[optPBE-vdW] tetragonal BaPd2As2 (space group P4/mmm), at 3 gigapascals: cell volume per atom = 21.7 Å3/atom